First-principles data

AlAs (aluminium arsenide), B interstitial defect, net charge +1 e by DFT-PBEsol (remark: from a small supercell, whose images affect the defect strongly; rough, as a distortion around the defect is nearly unstable; rough, as it relaxed to another structure than r2SCAN's; that move may be an artifact of one k-point) => bond-stretching force constant k between B and its nearest As neighbor 17.4 eV/Å², bond-stretching force constant k between B and its nearest Al neighbor 6.9 eV/Å², k_stretch(B–Al) for the 2nd–4th closest Al atoms to B 0.4 eV/Å²
pristine Si(001)(2×1), band of the antisymmetric P-H stretch of PH2 bonded to Ge (one mode per cell) at the reacting site after the step PH3(g) → PH2* + H* (at the two atoms of one dimer (bare Ge and bare Ge)), A_cell = 2.4 nm² by DFT-PBEsol (remark: the product may have lower forms) => mean bond distance of the stretching bonds 1.439 angstrom
amorphous Al2O3 with 7.2×10¹⁴ OH/cm², reaction [C6H5S]* + Mo(CO)6 → [C6H5S]Mo(CO)5* + CO at a full inhibitor layer of benzenethiol (bound by PhSH + OH* → C6H5S* + H2O; 2.7 per nm²), slab cell with a surface area of 1.11 nm² by r2SCAN+rVV10 (remark: not checked against measurements; from a constrained structure, not a true saddle; one patch of a glass that a learned potential made; the slab has a lower form) => ΔE_TS (vs. separated reactants) 0.45 eV, activation barrier from the adsorbed state 1.32 eV
non-crystalline In–Ga–Zn oxide with [In]:[Ga]:[Zn] = 4:1:1, In atom (bonded to 5 O at 2.09 to 2.22 Å), quenched sample no. 2, free of defects by r2SCAN with semicore states (remark: such values missed their lab check, which had only other elements; a learned potential made the glass) => ¹¹⁵In quadrupolar coupling constant C_Q 308 MHz
amorphous InGaZnO4 (cooled at 3 K/ps), O atom (bonded to 2 In, 1 Ga and 1 Zn; 3.84 Å from the defect) at an O vacancy (charge +2; the missing O was bonded to 2 In and 2 Ga; nearest metals Ga at 2.0 Å, Ga at 2.3 Å, In at 2.5 Å, In at 2.5 Å and Ga at 3.0 Å) by DFT-r2SCAN (remark: not checked against measurements; a learned potential made the glass; without the cell's charged background, about 0.2 eV higher per unit of positive charge; with the core hole its sign may differ) => ΔE_B(O 1s, initial state) with respect to the pristine-film O average 0.00 eV, initial-state ΔBE(O 1s) vs. the same atom without the defect 0.08 eV
wurtzite GaN co-doped with Mg (33.3% of cation sites) and Nb (16.7% of cation sites), zero stress, one Ga24Mg16Nb8N48 special quasirandom structure (SQS), single-domain by DFT-r2SCAN (remark: not checked against measurements) => stiffness matrix element C11 256 GPa, stiffness matrix element C12 116 GPa, stiffness matrix element C13 96 GPa, stiffness matrix element C33 203 GPa, stiffness matrix element C44 73 GPa
β-Si3N4(0001) with 6.0 NH2/nm² and 6.0 NH/nm², band of the scissor of NH2 bonded to Si (5 modes per cell) at the reacting site before the step Mo(CO)6 → Mo(CO)5* + CO, A_cell = 1.5 nm² by r2SCAN+rVV10 (remark: such values missed their lab check in r2SCAN+rVV10) => ω_harm (intensity-weighted mean) 1530 cm^-1, vibrational wavenumber in the harmonic approximation with hydrogen exchanged for deuterium 1143 cm^-1
Al (aluminium) in Fm-3m, self-supporting film (orientation (111), thickness 0.69 nm), 3 layers of atoms, upper face decorated with ordered chlorine adatoms (7.3 nm⁻²), J ∥ [10-1], T = 300 K, decomposed by projected weight in spheres around the atoms by DFT-r2SCAN (remark: partly reconstructed from the ideal cut; the adsorbed atoms are so close that they probably repel and overlap) => fraction of the ballistic conductance carried by the adsorbed Cl atoms 6.3 %, fraction of the ballistic conductance carried by layer 1 from the top 28.3 %, fraction of the ballistic conductance carried by layer 2 from the top 32.2 %, fraction of the ballistic conductance carried by layer 3 from the top 33.2 %
1st TS of Ti-O scission in TiO2 wet etching (etchant H3PO4, water solvent, cluster model Ti(OH)2F-OTi(OH)3), 3 further explicit waters, etchant at 1 mol/L, a path on which the metal first binds the new group; at this point: Ti-O forms by B3LYP-D4/C-PCM => r(Ti–O_leaving) 1.794 angstrom, absolute value of the imaginary frequency 82 cm^-1, incipient Ti–O bond length 2.863 angstrom, angle between the incoming and leaving groups at the reaction center 78 deg
amorphous indium-zinc oxide (2:1 In:Zn), In atom (neighbours O at 2.05, 2.15, 2.17 and 2.24 Å; H at 1.92 Å; nearest metal In at 3.11 Å; 1.92 Å from the defect) at an O vacancy holding one H (charge -1; as H on metal; the missing O was bonded to 3 In; nearest metals In at 2.0 Å, In at 2.0 Å, In at 2.2 Å, In at 3.3 Å and In at 3.8 Å) by DFT-r2SCAN (remark: such values missed their lab check, which had only other elements; a learned potential made the glass; the structure isn't a minimum in HSE06; it may ionize in a larger cell; metals trap two of the electrons, and in HSE06 such forms are almost never as stable as charge +1; includes a lasting rearrangement of the glass) => ¹¹⁵In quadrupolar coupling constant C_Q -184 MHz, asymmetry parameter of the nuclear quadrupole interaction 0.80
wurtzite AlN with Mg on 16.7% of the cation sites and Zr on 16.7% of the cation sites, stress-free, one quasi-random Al32Mg8Zr8N48 cell, uniform polarization reversal through the layered hexagonal structure by DFT-PBEsol (remark: the same calculation in r2SCAN+rVV10 missed its lab check; real films switch at far lower fields) => intrinsic E_c from the steepest slope of the path (forward) 12.2 MV/cm, E_c (intrinsic, max. path slope, backward) 11.8 MV/cm
HfN (hafnium(III) nitride) in Fm-3m, Si in solid solution, chemical potentials bounded by the elemental phases or spontaneous vacancy formation, competing compounds not considered by optB86b-vdW on r2SCAN geometries (remark: not checked against measurements) => activation energy for interstitial diffusion at equilibrium under Hf-rich conditions, referenced to the most stable site 8.00 eV, activation energy for interstitial diffusion at equilibrium under N-rich conditions, referenced to the most stable site 7.78 eV
amorphous In-Ga-Zn oxide (In:Ga:Zn = 3:1:1), O atom (bonded to 3 In and 1 Zn; 3.44 Å from the defect) at an O vacancy holding one H (charge -1; as H on metal; the missing O was bonded to 2 In and 1 Zn; nearest metals Ga at 1.1 Å, Zn at 1.8 Å, Zn at 2.0 Å, In at 3.3 Å and Zn at 3.4 Å) by DFT-r2SCAN (remark: such values missed their lab check; a learned potential made the glass; it may ionize in a larger cell; metals trap two of the electrons, and in HSE06 such forms are almost never as stable as charge +1) => C_Q (e²qQ/h) of ¹⁷O -1.80 MHz, asymmetry parameter of the nuclear quadrupole interaction 0.47
InP (indium monophosphide) in P6_3mc, 1/3[1-100](0001) slip, glide set by DFT-r2SCAN => length of the slip vector, b 2.407 angstrom
nonpolar layered hexagonal AlN in which the layers are held flat, zinc substitutes for 6.25% of the cations and 2.08% of the nitrogen sites are left empty to compensate, no applied stress, one SQS realization with cell contents Al45Zn3N47 by DFT-PBEsol (remark: not checked against measurements) => a lattice parameter 3.316 angstrom, lattice constant c 4.164 angstrom
otherwise bare Si(001)-2×1 with one Ge atom in the nearest like top site that isn't bonded to the site, reaction H* + H* → H2(g) (recombinative desorption) at the two atoms of one dimer (Si-H and Si-H), lateral cell area of 2.36 nm² by transition-state theory on r2SCAN+rVV10 (remark: this method missed its lab check on barriers) => log10 of k in 1/s for the activated step at a temperature of 400 °C -4.4, log10 of k in 1/s for the activated step at a temperature of 600 °C -0.3, log10 of k in 1/s for the activated step at a temperature of 800 °C 2.3, log10 of k in 1/s for the activated step at a temperature of 1000 °C 4.1
O at the bcc Mo Σ3(110) twist grain boundary, ground-state interstitial site, Γ = 1/0.84 atoms/nm² by DFT-r2SCAN (remark: this method missed its lab check) => E_seg relative to an interstitial site in bulk Mo (negative if bound) -1.50 eV
first intermediate in the aqueous cleavage of the Si-N bond of Si(NH2)3-N(SiH3)2 (a cluster model of silicon nitride) by acetic acid, 3 further explicit waters, etchant at 1 mol/L, associative path; at this point: adduct by B3LYP-D4/C-PCM => r(Si–N_leaving) 1.762 angstrom, new Si–O bond length 1.833 angstrom, angle between the newly bound group and the leaving group at the reaction center 93 deg
fluorinated wurtzite ZnO (10-10) surface with an F coverage of 11.9 nm⁻², ligand transfer F* + Al(CH3)3 → CH3* + AlF(CH3)2, which hands CH3 to a top Zn atom (originally bonded to 4 F and 1 O), A = 1.34 nm² per surface cell by r2SCAN+rVV10 (remark: the saddle may be that of another motion; the surface is metastable, as it has a lower form) => C-Zn separation at the saddle point (bond formed in the reaction) 1.99 angstrom, Al-F separation at the saddle point (bond formed in the reaction) 1.76 angstrom, Al-C separation at the saddle point (bond broken in the reaction) 2.32 angstrom, F-Zn separation at the saddle point (bond broken in the reaction) 2.61 angstrom, lower bound on the magnitude of the transition-state imaginary frequency 27 cm^-1
short-circuited MIM structure (insulator: wurtzite AlN(0001), electrodes: VN(001)), film: 8 cation layers, single domain, electrodes: cubic (B1) VN strained to film, interfaces: abrupt by r2SCAN+rVV10 (remark: not checked against measurements; the electrode is strained by up to 7.3%; an electrode reconstructed; sensitive to spin) => E_⊥ in the film (normal to the film plane, negative if opposing P) 0.7 MV/cm
amorphous In-Ga oxide (In:Ga = 3:1), In atom (bonded to 5 O; 3.06 Å from the defect) at an O vacancy holding two H (charge 0; as two H on metals; the missing O was bonded to 1 In and 2 Ga; nearest metals Ga at 1.8 Å, In at 2.2 Å, Ga at 2.5 Å, Ga at 2.9 Å and Ga at 3.5 Å) by LAK on r2SCAN geometries (remark: such values missed their lab check, which had only other elements; a learned potential made the glass) => ¹¹⁵In quadrupolar coupling constant C_Q 233 MHz
amorphous Si2N2O with 1.7 NH2, 3.4 OH and 3.4 NH per nm², band of the O-H stretch of hydrogen-bonded OH bonded to Si (mixed with the N-H stretch of hydrogen-bonded NH bonded to two Si; the lower in wavenumber of 2 such; one mode per cell), 1.2 nm² cell by rev-vdW-DF2 (remark: such values missed their lab check in r2SCAN+rVV10; one small patch, and a learned potential made the glass) => wave number (harmonic) 3409 cm^-1
Dy2O3 in Ia-3, Mg on Dy's site, on the 8a site with 6 O neighbours at a mean 2.28 Å by DD-RSH-CAM => nearest-neighbour Mg–O distance, charge state +3 1.91 angstrom, Δr(Mg) from the lattice site, q = +3 0.65 angstrom, nearest-neighbour Mg–O distance, charge state +2 1.97 angstrom, Δr(Mg) from the lattice site, q = +2 0.52 angstrom, nearest-neighbour Mg–O distance, charge state +1 2.00 angstrom, Δr(Mg) from the lattice site, q = +1 0.34 angstrom
reaction ZrCpCl* → ZrCl* + (Cp)* on Si-terminated ZrSi2(021) (axes c < a < b) by harmonic transition-state theory on RPBE//rev-vdW-DF2 (remark: DFT didn't follow the whole path) => base-10 logarithm of the forward reaction rate constant in s⁻¹ at 200 °C -3.5, base-10 logarithm of the forward reaction rate constant in s⁻¹ at 300 °C -0.4, base-10 logarithm of the forward reaction rate constant in s⁻¹ at 400 °C 1.7, common logarithm of the rate constant of the back reaction in s⁻¹ per site, at 300 °C and unit coverages 7.8
the CsCl-type NiAl(110) / 6.9 H atoms per nm² / CsCl-type NiAl(110) junction, listed from the bottom up, close-packed rows parallel by DFT-r2SCAN (remark: an idealized interface; a lower structure may exist) => mean net Bader charge on interlayer H -0.52 e, nearest-neighbor H-Al distance (shortest) 1.93 angstrom, nearest-neighbor H-Ni distance (shortest) 1.53 angstrom
bare NiSi(010), in the setting Pnma, whose b is the shortest axis, reaction BuSH → SBu* + H* (by S-H scission; BuSH = butanethiol), 1.13 nm² cell, gas at 10 Pa by transition-state theory on rev-vdW-DF2//r2SCAN+rVV10 (remark: this method missed its lab check on sticking probabilities; assumes that the H is carried off; the slab has a lower form) => log10 of the site-normalized net reaction rate in s⁻¹ at 150 °C, with competing channels neglected 4.4, log10 of the site-normalized net reaction rate in s⁻¹ at 250 °C, with competing channels neglected 4.4, log10 of the site-normalized net reaction rate in s⁻¹ at 350 °C, with competing channels neglected 4.3, log10 of the site-normalized net reaction rate in s⁻¹ at 450 °C, with competing channels neglected 4.3
the third intermediate in the aqueous cleavage of the Si-O bond of SiF3-OB(OH)2 (a cluster model of borosilicate glass) by acid hydrolysis with H3O⁺, 3 further explicit waters, etchant at 1 mol/L, associative path; at this point: adduct by B3LYP-D4/C-PCM => r(Si–O_leaving) 1.875 angstrom
lone Ir adatom on stepped Co(0001) at the B step (triangular microfacet) by RPBE (remark: the same calculation in r2SCAN+rVV10 missed its lab check on barriers; the adatom is metastable, as it's lower once it enters or rearranges the surface; it may sink or react before it hops) => terrace hopping barrier, upper terrace 0.111 eV, hop barrier for an adatom attached at the step's foot, moving along the step 0.530 eV
untwisted double-layer MoSe2 with staggered AbA BcB stacking order, under a normal load of 2 GPa, stacking sequence read from the bottom, uppercase = anion by optB86b-vdW (remark: not checked against measurements) => ΔV (top vacuum − bottom vacuum) -77.5 mV, frequency of the shearing vibration between rigid layers 23.3 cm^-1, layer-breathing phonon frequency with the layers treated as rigid 39.7 cm^-1, VB1–VB2 splitting at K 87 meV, average electrostatic potential at the top-layer atoms relative to the bottom-layer atoms -73.3 mV
wurtzite GaN in P63mc, Pt on Ga's site, charge 0, spin 3/2, about C3v symmetry, nucleus: Ga with 4 N at 1.94 to 1.95 Å, 3.22 Å from the atom with the most spin, mean of 3 alike by DFT-HSE06 => ⁶⁹Ga quadrupole coupling constant 4.57 MHz, nuclear quadrupole coupling asymmetry η 0.14, N↑ − N↓ in the atom's Voronoi cell 0.006 electrons, d-orbital spin population in the atom's PAW sphere 0.005 electrons
the reaction SiFI* → SiF* + I* on Ru/Si-terminated CsCl-type RuSi(110) by r2SCAN+rVV10//rev-vdW-DF2 (remark: not checked against measurements) => reaction energy E_rxn, non-interacting separate adsorbates -0.39 eV
gaseous AsCl2Br, name: bromodichloroarsine by PBE0-D3(BJ)//ωB97X-D3(BJ) => vertical ionization potential 10.34 eV